Simulation summary

Compound, Space group, System, Functional, Average volume per atom [Å^3/atom]
Cd3BeS3Se, R3m, -, SevenNet-0 (machine-learned potential), 23.5
FeNi7, Cmmm, -1.2% [001] uniaxial strain, PET-OMat-S (machine-learned potential), 10.8